We ran LDA on the (010) facet of orthorhombic nickel diantimonide (Pnnm) (15.7 Å slab) and found that its E_surf is 1.1 J/m^2.
We ran PW91 on the (100) facet of orthorhombic Ga2InN3 (Cmc21) (15.0 Å slab) (remark: doubtful: it includes the strain energy of another functional's geometry) and found that its E_surf is 1.6 J/m^2.
We ran PBE on the (100) facet of tetragonal AlB2N3 (I-4m2) (8.2 Å slab) and found that its E_surf is 1.9 J/m^2.
When the (10-10) surface of wurtzite ZnO (P63mc) (11.2 Å film) is calculated with PBE (remark: doubtful: it includes the strain energy of another functional's geometry), the E_surf is 0.9 J/m^2.
When the (10-10) facet of rhombohedral GaN2Sc (R-3m) (4.5 Å slab) is calculated with r2SCAN, the E_surf is 2.4 J/m^2.
When the (010) surface of Na2CuF4 (P21/c) (4.6 Å film) is calculated with MACE-MPA-0 (machine-learned potential), the E_surf is 0.4 J/m^2.
We ran PBEsol on the (11-20) facet of trigonal CuS2Zn (P3m1) (7.3 Å slab) and found that its E_surf is 0.5 J/m^2.
When the (100) facet of orthorhombic HfNTi (Pmn21) (7.8 Å slab) is calculated with LDA (remark: doubtful: it includes the strain energy of another functional's geometry), the E_surf is 3.0 J/m^2.
We ran PET-OMat-S (machine-learned potential) on the (010) surface of Nb2VSn (Ama2) (11.0 Å film) and found that its E_surf is 1.9 J/m^2.
When the (100) facet of orthorhombic platinum tetrafluoride (Fdd2) (7.0 Å slab) is calculated with PBEsol, the E_surf is 0.9 J/m^2.
We ran revPBE+D3(BJ) on the (111) facet of fluorite cadmium fluoride (Fm-3m) (9.5 Å slab) (remark: doubtful: it includes the strain energy of another functional's geometry) and found that its E_surf is 0.5 J/m^2.
We ran PBE on the (11-20) facet of hexagonal CdClHO (P63mc) (9.1 Å slab) (remark: doubtful: it includes the strain energy of another functional's geometry) and found that its E_surf is 0.3 J/m^2.